DFT results

r²SCAN predicts that V_N in beta-Si3N4 (on the N site with 3 Si neighbours at a mean 1.73 Å, net spin 0 μB at charge +3 and 1 μB at charge +2) (remark: one charge is never the lowest (negative U); such values missed their lab check) has a full width at half maximum of the emission band at 0 K for electron capture at charge +3 of 0.64 eV.